We ran DFT (PBEsol) on Bi substituting for Mg (4-fold site) in Mg2SiO4 [Cmc21] (1 in 20) and found that its net spin moment of the cell is 1 μB and its largest spin moment on one atom is 0.096 μB.